DFT results

ordered GaP0.5Sb0.5 (P3m1), uniaxial strain ∥ [1-100]: +1%, transverse dimensions constant by PBEsol => density of states within about 0.2 eV of the Fermi level 0.054 states/eV per atom, energy relative to the unstrained cell 0.846 meV/atom, uniaxial stress, positive in tension 1.107 GPa
Ti6Al2As (P-62m) by rSCAN => density of states within about 0.2 eV of the Fermi level 0.745 states/eV per atom
InPdY (P-62m) by r2SCAN => density of states within about 0.2 eV of the Fermi level 0.636 states/eV per atom
Sn2Pt2Rh (P-3m1) by r2SCAN => density of states within about 0.2 eV of the Fermi level 0.525 states/eV per atom
InZnLaSr (F-43m) by sX-LDA => density of states within about 0.2 eV of the Fermi level 0.618 states/eV per atom, mean Fermi velocity 3.820 10⁵ m/s
Zr2S3Te (P3m1), +1% biaxial strain in the (0001) plane by TM => density of states within about 0.2 eV of the Fermi level 0.242 states/eV per atom
NbRuCu (P63/mmc) by vdW-DF-cx => density of states within about 0.2 eV of the Fermi level 0.719 states/eV per atom
Al3NiCoRu (P4mm), biaxially strained by +2% in the (001) plane, cell otherwise fixed by r2SCAN => density of states within about 0.2 eV of the Fermi level 0.362 states/eV per atom, Drude plasma energy (mean over directions) 4.009 eV, Drude plasma energy (in the basal plane) 4.271 eV, resistivity times mean free path, ρλ (mean over directions) 16.69 10⁻¹⁶ Ω m², resistivity times mean free path, ρλ (in the basal plane) 13.90 10⁻¹⁶ Ω m², resistivity times mean free path, ρλ (along c) 27.89 10⁻¹⁶ Ω m²